DFT results

Within revPBE+D3(BJ), MgO (Fm-3m) is found to have a compression modulus of 160 GPa. In experiments on MgO (Fm-3m), the bulk modulus is 162.2 GPa (periclase, adiabatic, ultrasonic). hexagonal mercury beryllium sulfide (HgBe2S3) (#186) was studied in PBE, where its compression modulus equals 72 GPa. trigonal HfZrCN (#156) was studied in PBEsol, where its compression modulus equals 252 GPa. monoclinic BiIn3SeTe5 (#8) was studied in MACE-MPA-0+D3(BJ) (machine-learned potential), where its compression modulus equals 37 GPa. Within AM05, fcc Sc is found to have a compression modulus of 55 GPa. Experimentally, Sc (hexagonal, P63/mmc) has a bulk modulus of 56.6 GPa. Within MACE-MPA-0+D3(BJ) (machine-learned potential), HAlO2 (Pmmn) is found to have a compression modulus of 75 GPa. In experiments on HAlO2 (phase not stated), the bulk modulus is 134 GPa. wurtzite SiGe (P63mc) was studied in r²SCAN, where its compression modulus equals 86 GPa. Within PET-OMAD-S (machine-learned potential), trigonal InGa2NAs2 (#156) is found to have a compression modulus of 72 GPa. Within MACE-MPA-0 (machine-learned potential), CoAuCu2Sn4 (P2/m) is found to have a compression modulus of 78 GPa. Within LDA, tetragonal titanium indium nitride (TiInN2) (#123) (fixed HfTiN2 cell) is found to have a compression modulus of 305 GPa. Within optB88-vdW, cubic perovskite PbSnO3 (#221) is found to have a compression modulus of 134 GPa. Within PET-MAD-S 1.6 (machine-learned potential), tetragonal indium mercury sulfide (InHgS) (#123) is found to have a compression modulus of 33 GPa. Within PBE+D4, CaCdCl4 (P2/m) is found to have a compression modulus of 20 GPa. Within PBE, trigonal indium gallium antimonide (InGaSb2) (#156) is found to have a compression modulus of 40 GPa. Within PBE+D3, orthorhombic ZnSnCSe (#24) is found to have a compression modulus of 78 GPa. Within PET-MAD-S 1.6 (machine-learned potential), tetragonal Au4NBr (#119) is found to have a compression modulus of 92 GPa. Within SevenNet-l3i5 (machine-learned potential), tetragonal intermetallic CoPd2NiAl4 (#107) is found to have a compression modulus of 150 GPa. Within PBE, PbSi3C4 (P3m1) is found to have a compression modulus of 168 GPa. Ba2RuSnO6 (P4/mmm) was studied in MACE-MPA-0 (machine-learned potential), where its compression modulus equals 142 GPa. Within MACE-MPA-0 (machine-learned potential), monoclinic lead tin carbide (Pb2Sn3C5) (#5) is found to have a compression modulus of 81 GPa. Within PET-OMat-S (machine-learned potential), hexagonal tantalum vanadium carbide (Ta2VC3) (#174) is found to have a compression modulus of 247 GPa. Within PET-OMAD-S (machine-learned potential), tetragonal Pb3ZnS2Se2 (#139) is found to have a compression modulus of 54 GPa. InAlS3 (R32) was studied in PBE, where its compression modulus equals 83 GPa. Within MACE-MPA-0 (machine-learned potential), trigonal lutetium yttrium oxide (LuYO3) (#156) is found to have a compression modulus of 155 GPa.